{"formula": "GaBS₂(112̄4) surface", "sg": "P6₃mc", "xc": "r²SCAN+rVV10", "surface energy σ [J m⁻²]": 0.60}
{"formula": "Nb3WIr2Pt6", "sg": "Amm2", "case": "(013) surface", "xc": "r2SCAN", "surface energy σ [J m⁻²]": 2.36}